optB88-vdW//rev-vdW-DF2 run on the reaction HCOO* → CO2* + H* on Rh(111) precovered with 11.9 F per nm², 1.01 nm² cell (remark: the same calculation in rev-vdW-DF2 missed its lab check on clean surfaces' barriers; the barrier may be too high, as the path starts above the reactants' lowest state; the saddle is mainly another motion than the bond's breaking; it binds differently on the clean surface) finished: E_TS(covered) − E_TS(clean), both relative to the gas phase = 1.21 eV
r2SCAN+rVV10//rev-vdW-DF2 run on the reaction Ir(EtCp)(chd)* + O* → Ir(cyclo[CH2CHCHCHCHCH])(EtCp)* + OH* on Ir(111) precovered with 7.4 O per nm², 1.61 nm² cell, chd: 1,3-cyclohexadiene (remark: the same calculation in rev-vdW-DF2 missed its lab check on clean surfaces' barriers; the barrier may be too high, as the path starts above the reactants' lowest state; it binds differently on the clean surface; the clean surface's cell may differ in width) finished: E_TS(covered) − E_TS(clean), both relative to the gas phase = 0.54 eV
r2SCAN+rVV10//rev-vdW-DF2 run on the reaction Ru(C2H5)Cp(CO)2* → Ru(C2H5)Cp(CO)* + CO* on Ru(0001) precovered with 5.0 C2H5 per nm², 1.59 nm² cell (remark: the same calculation in rev-vdW-DF2 missed its lab check on clean surfaces' barriers; the layer rearranges into a higher form than its reference, and a lower one may exist; the search may have missed a lower arrangement of the layer; it binds differently on the clean surface) finished: E_TS(covered) − E_TS(clean), both relative to the gas phase = 2.21 eV
r2SCAN+rVV10//rev-vdW-DF2 run on MoI* → Mo* + I* on O-precovered Mo(110) (8.0 O/nm²), slab cell with a surface area of 1.12 nm² (remark: the same calculation in rev-vdW-DF2 missed its lab check on clean surfaces' barriers; the barrier may be too high, as the path starts above the reactants' lowest state; the layer rearranges into a higher form than its reference, and a lower one may exist) finished: E_TS(covered) − E_TS(clean), both relative to the gas phase = 1.89 eV